First-principles data

2H-tungsten disulphide in P6$_{3}$/mmc, no. 194, Ta incorporated on the W sublattice complexed with N incorporated on the S sublattice, 2H polytype, at the measured lattice, charge 0 by r2SCAN => W Bader charge (mean of 2 atoms, 2.4 Å from defect centre) 1.53 e, Bader charge of one S atom 2.4 Å from the defect center -0.72 e, S Bader charge (mean of 2 atoms, 2.7 Å from defect centre) -0.75 e, S Bader charge (mean of 2 atoms, 3.2 Å from defect centre) -0.76 e, W Bader charge (mean of 2 atoms, 3.4 Å from defect centre) 1.37 e, S Bader charge (mean of 2 atoms, 3.4 Å from defect centre) -0.70 e
pristine tungsten (110) substrate, surface W atom (bonded to H and 10 W, and to Si of the adsorbate; level with the adsorbate-free surface's top heavy atom; one of 2 alike) beside intact adsorbed SiH2I2, coverage 0.88 per nm² by r²SCAN on r²SCAN+rVV10 geometries (remark: at best metastable, as a reacted form is lower) => ground-state Bader charge of W 0.12 e, Bader charge of W with the core hole (hole charge included) -0.52 e
amorphous HfO2 between W(110) electrodes with 6.2 more O per nm², W atom (bonded to 3 O at 2.06 to 2.26 Å and 5 W at 2.69 to 3.20 Å; bonded to the added O; in the electrode's outer plane) at interstitial O (1.4 Å outside the electrode's outer plane) in a stack by r2SCAN (remark: one small model of the interface; the stack has a lower, rebuilt form) => ground-state Bader charge of W 0.74 e
normal-density amorphous SiO$_{2}$ prepared by bond switching with a single W interstitial, charge +3, mean over cells' lowest sites by r2SCAN (remark: the glass is a bond-switching model) => QTAIM charge of W 2.01 e, total spin moment of the cell 3 Bohr magnetons
titanium disilicide (TiSi$_{2}$) in Cmcm, no. 63, W interstitial migration, axes a < c < b by r2SCAN => Bader charge on W in the most stable configuration -1.18 e, magnetic moment of the tungsten atom in the minimum-energy configuration 0 Bohr magnetons, ground-state relaxation volume 34.4 Å3, minimum W-Si distance in the ground state 2.28 Å, minimum W-Ti distance in the ground state 2.66 Å
pristine iridium (111) substrate, W atom (in Cl3W; bonded to 3 Cl, and to 4 Ir of the surface) of the adsorbed product of the step WCl4* → WCl3* + Cl* (earlier: WCl5 dissociates at its bond to Cl), coverage 0.98 per nm² by r²SCAN on r²SCAN+rVV10 geometries (remark: the product may have lower forms) => ground-state Bader charge of W 1.63 e, Bader charge of W with the core hole (hole charge included) 1.17 e, screening electrons gained by the adsorbate with the core hole (Bader count, which overstates charge transfer) 1.30